Simulation summary

Compound & Space group & Method & Shear modulus [GPa] & Young's modulus [GPa] & Poisson ratio & Density [g/cm³] & Hydrostatic bulk modulus [GPa] & Universal anisotropy index \\
\hline
In$_{5}$ZnZr$_{6}$ & Cmmm & r²SCAN & 49.8 & 128 & 0.29 & 7.69 & 101 & 1.3 \\